Relaxed structures from a DFT study of the aqueous equilibrium [Mn(C2HO4)(H2O)4]⁺ ⇌ [Mn(C2O4)(H2O)4] + H⁺; ligand, in any protonation state: oxalate

They can include metastable forms and fragments. Learned potentials proposed many of the starting structures.

A dissolved species (2 C, 11 H, 1 Mn and 9 O atoms, charge +1, sextet), relaxed in B3LYP-D4 in a continuum of water:
23
pbc="F F F"
Mn -0.148 -0.638 0.416
O 0.46 1.08 -0.75
C -0.251 1.96 -1.318
O -1.487 2.041 -1.361
C 0.577 3.065 -2.042
O 0.076 3.99 -2.641
O 1.888 2.904 -1.944
O -0.677 -2.429 1.616
O -0.218 -1.947 -1.385
O -2.263 -0.07 0.111
O 2.017 -1.055 0.646
O -0.191 0.561 2.293
H 2.05 2.091 -1.416
H -2.19 0.724 -0.482
H -0.526 -2.386 2.574
H -0.315 -3.285 1.334
H 0.559 -2.505 -1.549
H -0.983 -2.538 -1.474
H -2.825 -0.708 -0.356
H 2.313 -1.504 1.454
H 2.619 -0.302 0.531
H 0.526 0.417 2.932
H -1.01 0.535 2.813

A dissolved species (2 C, 9 H, 1 Mn and 8 O atoms, charge +1, sextet), relaxed in B3LYP-D4 in a continuum of water:
20
pbc="F F F"
Mn -0.034 -0.521 -0.086
O 0.849 3.648 -0.114
C 0.513 2.397 0.06
O 0.683 1.545 -0.801
C -0.123 2.039 1.437
O -0.43 0.82 1.564
O -0.258 2.967 2.244
O -2.052 -0.129 -0.914
O 1.97 -0.975 0.733
O 0.632 -1.282 -2.035
O -0.784 -2.387 0.791
H 0.625 4.148 0.702
H -2.393 -0.743 -1.584
H -2.775 -0.014 -0.275
H 2.449 -1.736 0.365
H 2.045 -1.062 1.697
H 0.261 -2.126 -2.342
H 0.563 -0.678 -2.792
H -0.16 -3.117 0.938
H -1.582 -2.793 0.414

A dissolved species (2 C, 11 H, 1 Mn and 9 O atoms, charge +1, sextet), relaxed in B3LYP-D4 in a continuum of water:
23
pbc="F F F"
Mn -0.37 0.032 0.786
O 1.608 -0.316 -4.37
C 0.554 -0.542 -3.602
O -0.477 -1.01 -4.03
C 0.77 -0.147 -2.11
O -0.198 -0.35 -1.338
O 1.892 0.335 -1.839
O 1.682 0.861 0.785
O -2.408 -0.829 0.665
O 0.414 -1.988 1.303
O -1.153 2.086 0.423
O -0.688 0.387 2.958
H 2.318 0.064 -3.806
H 2.333 0.41 1.345
H 1.975 0.72 -0.154
H -2.841 -0.817 -0.204
H -3.076 -0.51 1.293
H -0.173 -2.583 1.797
H 1.266 -2.021 1.767
H -0.607 2.823 0.742
H -2.053 2.28 0.731
H -0.564 1.294 3.283
H -0.201 -0.18 3.577

A dissolved species (2 C, 11 H, 1 Mn and 9 O atoms, charge +1, sextet), relaxed in B3LYP-D4 in a continuum of water:
23
pbc="F F F"
Mn -0.119 0.417 0.689
O 0.922 -2.183 -3.574
C 0.984 -1.69 -2.353
O 1.144 -2.403 -1.381
C 0.845 -0.131 -2.306
O 0.897 0.415 -1.173
O 0.712 0.413 -3.413
O 1.548 1.611 1.557
O -1.87 -0.577 -0.269
O 0.818 -1.52 1.177
O -1.142 2.364 0.341
O -1.128 0.278 2.663
H 0.802 -1.423 -4.19
H 2.396 1.568 1.084
H 1.764 1.444 2.488
H -2.058 -0.334 -1.19
H -2.722 -0.521 0.192
H 0.997 -1.933 0.298
H 0.28 -2.16 1.668
H -0.881 3.108 0.907
H -2.113 2.363 0.345
H -1.4 1.114 3.075
H -0.675 -0.22 3.363

A dissolved species with 12 outer waters (2 C, 35 H, 1 Mn and 21 O atoms, charge +1, sextet), relaxed in B3LYP-D4 in a continuum of water:
59
pbc="F F F"
Mn 0.308 0.654 -0.121
O 1.942 0.522 -5.479
C 0.97 0.331 -4.606
O -0.131 -0.061 -4.935
C 1.362 0.653 -3.133
O 0.455 0.486 -2.288
O 2.537 1.044 -2.956
O 2.322 1.602 -0.296
O -1.795 -0.033 -0.441
O 0.746 -1.509 0.128
O -0.59 2.677 -0.102
O 0.449 0.71 2.123
H 2.732 0.839 -4.987
H 3.025 1.295 0.34
H 2.633 1.44 -1.218
H -1.981 -0.291 -1.376
H -2.447 0.651 -0.189
H 0.115 -1.828 0.825
H 1.645 -1.674 0.5
H -0.015 3.359 0.303
H -1.464 2.691 0.349
H 1.003 1.442 2.497
H 0.771 -0.107 2.571
O -2.313 -3.915 0.159
H -1.76 -3.615 -0.61
H -3.218 -3.648 -0.063
O -0.65 -3.005 -1.821
H -1.167 -2.308 -2.29
H -0.043 -2.503 -1.236
O -3.048 2.055 0.935
H -2.909 1.485 1.729
H -3.905 2.492 1.049
O -2.073 -0.937 -3.004
H -1.438 -0.553 -3.643
H -2.885 -1.174 -3.51
O 1.131 -1.666 3.426
H 1.095 -1.734 4.392
H 0.329 -2.119 3.08
O -1.099 -2.313 2.006
H -1.635 -2.903 1.418
H -1.65 -1.529 2.211
O 2.168 2.597 3.019
H 2.061 3.028 3.88
H 2.044 3.3 2.337
O 1.67 4.036 0.757
H 2.044 3.289 0.23
H 2.074 4.846 0.412
O 3.996 0.867 1.657
H 3.469 1.354 2.322
H 3.73 -0.078 1.734
O -2.175 0.244 2.782
H -1.237 0.528 2.663
H -2.349 0.308 3.733
O 3.087 -1.753 1.574
H 3.683 -2.517 1.561
H 2.515 -1.861 2.371
O -4.35 -1.645 -4.397
H -5.092 -1.035 -4.254
H -4.692 -2.511 -4.122

A dissolved species with 12 outer waters (2 C, 33 H, 1 Mn and 20 O atoms, charge +1, sextet), relaxed in B3LYP-D4 in a continuum of water:
56
pbc="F F F"
Mn -0.158 0.801 -0.468
O -0.671 5.084 -0.482
C -0.61 3.783 -0.332
O -0.213 3.037 -1.212
C -1.07 3.238 1.052
O -1.058 1.989 1.163
O -1.392 4.093 1.899
O -2.136 0.611 -1.396
O 1.747 1.367 0.476
O 1.013 0.131 -2.179
O -0.471 -1.128 0.527
H -1.005 5.476 0.355
H -2.252 -0.169 -1.989
H -2.827 0.53 -0.689
H 2.533 1.302 -0.111
H 1.968 0.95 1.344
H 1.406 -0.764 -1.985
H 0.544 0.053 -3.054
H 0.352 -1.521 0.93
H -1.143 -1.079 1.257
O 2.088 0.172 2.885
H 2.78 0.488 3.484
H 1.23 0.304 3.362
O -2.216 -0.779 2.546
H -1.601 -0.322 3.177
H -2.553 -1.556 3.016
O -0.38 -0.102 -4.471
H 0.066 -0.627 -5.153
H -1.087 -0.689 -4.11
O -3.872 0.466 0.693
H -3.342 0.038 1.405
H -4.641 -0.11 0.57
O -2.206 -1.567 -3.069
H -3.023 -1.993 -3.37
H -1.721 -2.236 -2.523
O 2.02 -2.237 -1.44
H 1.193 -2.76 -1.508
H 2.681 -2.668 -2.033
O -1.208 3.028 4.44
H -2.082 3.039 4.859
H -1.348 3.426 3.546
O 1.844 -2.164 1.374
H 2.188 -2.116 0.456
H 2.161 -1.37 1.854
O 3.475 1.333 -1.679
H 4.15 0.644 -1.772
H 2.663 0.946 -2.077
O -0.365 0.473 4.108
H -0.661 1.414 4.243
H -0.324 0.089 4.998
O -0.671 -3.055 -1.399
H -0.988 -3.904 -1.056
H -0.724 -2.421 -0.641
O 3.971 -3.334 -3.043
H 3.739 -3.392 -3.983
H 4.204 -4.243 -2.795
